* clean copper (111) versus OH-terminated amorphous SiO2 (4.1 OH/nm²), initial uptake of HfI4 after the inhibitor pyridine (100 Pa; a layer with a one-molecule gap in each cell wherever it stays), under 10 Pa of precursor: transition-state theory on optB88-vdW//r2SCAN+rVV10 (no better than guessing on published processes) (remark: r2SCAN+rVV10 missed its lab check on sticking probabilities; first steps on ideal surfaces, not a film's selectivity; one patch of a glass that a learned potential made; the reference surface relaxed to a lower form; the slab has a lower form; this approach missed its lab check on selectivity; uptake on Cu(111) may be too low) log10 of the ratio of the uptake rate on Cu(111) to that on SiO2 at 150 °C 0.0, log10 of the ratio of the uptake rate on Cu(111) to that on SiO2 at 250 °C 0.0, log10 of the ratio of the uptake rate on Cu(111) to that on SiO2 at 350 °C -0.8